Computed values

| crystal | space group | case | functional | E_vac − E_CBM [eV] |
|---|---|---|---|---|
| LiBaBi | P-6m2 | (11-20)-oriented surface, 7.3 Å slab | DFT-r2SCAN | 3.0 |
| CuPt-ordered Ga0.5Al0.5As | - | (11-20)-oriented surface, 6.0 Å slab | revPBE+D3(BJ) | 4.8 |